First-principles data

With r2SCAN + Boltzmann transport, we obtain for Zr2Si in I4/mcm (remark: this method missed its lab check) a ρ_a(295 K), phonon-limited of 30.9 uOhm cm, a phonon-limited electrical resistivity along c at 295 K of 11.9 uOhm cm and an orientationally averaged phonon-limited resistivity at 295 K of 20.1 uOhm cm.
With r2SCAN-D4//ωB97X-D3(BJ), we obtain for the gas-phase dissociation Hf(MeCp)2Me(OMe) → Hf(MeCp)2(OMe) + CH3 (remark: not checked against measurements) a bond dissociation energy at 0 K of 2.57 eV.
Calculations on H2 on hydroxylated wurtzite ZnO(0001) (5.6 bridging OH/nm²) (non-dissociative adsorption, θ = 0.92 nm⁻²) with HSE06-D3//r2SCAN+rVV10 (remark: not checked against measurements; the slab has an unscreened polarization field) yield an electronic adsorption energy ΔE_ads, exothermic negative of -0.10 eV.
Calculations on the reaction HF(g) → HF(surface, split or whole) on fluorinated bixbyite In2O3(111) slab with 3.4 F_bridge per nm² plus 4.5 adsorbed HF per nm² (1.78 nm^2 surface supercell) with rev-vdW-DF2//r2SCAN+rVV10 (remark: not checked against measurements; a rebuilt layer, which a real surface needn't reach) yield an avg. reaction energy, zero to current coverage of -1.08 eV and a ΔE_r averaged over the coverage interval starting at 3.4 nm⁻² and ending at this coverage of -1.06 eV.
Calculations on the gas-phase dissociative electron attachment e⁻ + Ir(hfac)(CO) → Ir(CO) + hfac⁻ (hfac: hexafluoroacetylacetonato) with B2GP-PLYP-D3(BJ)//ωB97X-D3(BJ) (remark: not checked against measurements) yield an E_th (thermochemical, 0 K) of -0.27 eV.
With HSE06+rVV10 on r2SCAN+rVV10 geometries, we obtain for single Au atom on freestanding 1T-HfSe2 monolayer with one Se vacancy in the top Se layer (remark: the same calculation in r2SCAN+rVV10 missed its lab check) a binding energy at the most stable site, relative to the free atom (positive = bound) of 4.53 eV, a relative energy of the permeation transition state (reference: isolated atom) of -0.74 eV, a most favourable site energy, adatom on the perfect sheet taken as zero of -3.30 eV and an E_TS for penetration vs. adatom on the pristine sheet of 0.50 eV.
With PBEsol, we obtain for Pca21-phase HfO2 in which Ce fills adjacent cation planes normal to a in turn, on 12.5% of the cation sites (homogeneous switching via polar/spacer layer exchange, stress-free Hf28Ce4O64 cell) (remark: not checked against measurements; another path to the same state is lower) a switching barrier E_b of 83.8 meV per formula unit.
Calculations on a single gas-phase pair of neutral Mg and Os atoms (zero of energy at infinitely separated atoms, lowest electronic state obtained) with scalar-relativistic PBE0 (remark: not checked against measurements; lacks spin-orbit coupling, which matters here) yield a pair interaction energy at an interatomic distance of 1.5 Å of 12.86 eV, a pair interaction energy at an interatomic distance of 1.6 Å of 8.474 eV, a pair interaction energy at an interatomic distance of 1.8 Å of 3.435 eV, a pair interaction energy at an interatomic distance of 2 Å of 0.769 eV, a pair interaction energy at an interatomic distance of 2.2 Å of -0.493 eV and a pair interaction energy at an interatomic distance of 2.4 Å of -0.950 eV.
Calculations on the gas-phase reaction Ru(EtCp)Et(CO)2 → Ru(EtCp)H(CO)2 + C2H4 with transition-state theory on CCSD(T)//PBE0-D3(BJ) (remark: not checked against measurements) yield a log10 of the HPL rate constant k∞ in s⁻¹ at 200 °C of -8.6, a log10 of the HPL rate constant k∞ in s⁻¹ at 300 °C of -4.7 and a log10 of the HPL rate constant k∞ in s⁻¹ at 400 °C of -1.9.
Calculations on Hf(NMe2)4 adsorbed on bare NiAl(110) (non-dissociative adsorption, θ = 1.08 nm⁻²) with vdW-DF2 yield a shortest adsorbate–surface Hf–Ni distance of 2.76 Å.
With ωB97M-V//ωB97X-D3(BJ), we obtain for e⁻ + CH2FCH2F → [CH2F]⁻ + CH2F (DEA, gas phase) (parent molecule: 1,2-difluoroethane) (remark: not checked against measurements) an E_th (thermochemical, 0 K) of 3.71 eV.
Calculations on Mo(PF2)(PF3)3* dissociation into Mo(PF2)(PF3)2* and PF3* on Mo(110) with r2SCAN+rVV10//rev-vdW-DF2 (remark: the same calculation in rev-vdW-DF2 missed its lab check; no saddle, as the path falls straight to the products) yield a barrier along the proposed path, relative to the adsorbed reactant of 0.41 eV.
With r2SCAN+rVV10, we obtain for tetragonal (P42/nmc) ZrO2 with Ga on 6.25% of the cation sites and compensating vacancies on 1.56% of the O sites (clamped to the polar phase's (111) plane at 0% biaxial strain, in its own lowest orientation, one quasi-random Zr30Ga2O63 cell) (remark: this method missed its lab check) an average clamped static dielectric constant of 42.6, an out-of-plane static permittivity at fixed strain, fourfold axis about 55° from the film normal of 40.8, a smallest principal static relative permittivity, strain-clamped of 19.1, an intermediate principal static dielectric constant at constant strain of 52.6 and a largest eigenvalue of the static dielectric tensor at fixed strain of 56.1.
Calculations on one added water molecule (whole or as two hydroxyls) in amorphous In-Zn oxide (In:Zn = 1:5) (mean over sites beside voids, Fermi level at the conduction band minimum, against water vapour) with DD-PBE0 (remark: a learned potential made the glass; not checked against measurements, and a related check on crystals missed; without dispersion) yield a formation energy (charge 0, as two hydroxyls) of -0.99 eV and a formation energy (charge 0, as a whole molecule) of -0.05 eV.
With RPBE//r2SCAN+rVV10, we obtain for the reaction BuCCH → C6H9* + H* (by C-H scission; BuCCH = 1-hexyne) on bare copper(111) (simulation cell cross-section 0.88 nm²) (remark: not checked against measurements) an E(adsorbed products) − E(separated reactants) of 0.27 eV.
With HSE06 on r2SCAN geometries, we obtain for Sb-doped 3C-SiC (F-43m) with 3.7% of the C sites substituted (1.8×10²¹ cm⁻³) (regularly spaced neutral dopants, constrained to the pristine r2SCAN cell, no SO coupling) (remark: not checked against measurements) a band velocity renormalization v/v_undoped at the Fermi surface (corrected for Brillouin-zone folding) of 1.02, a Bloch character of the unfolded band at the Fermi energy of 82 %, a Sb character of the band at the Fermi surface of 5.8 % and a wavefunction weight of the undoped band on the replaced atom at k_F of 1.2 %.